DFT results

Cu_Al substitutional defect at the coincidence-site interface of RuAl(110) and TiN(111) with N termination of TiN, one solute atom per 1.64 nm², with TiN strained 1.7% and -1.2% to fit a 13:21 surface-cell match at 11.3° rotation | r²SCAN (remark: not checked against measurements; an idealized interface, with no sites tried inside the TiN; the host has moments that may be an artifact; may not be fully relaxed) | energy to move a solute from a substitutional site in bulk RuAl to the RuAl fracture surface (negative if bound) -0.26 eV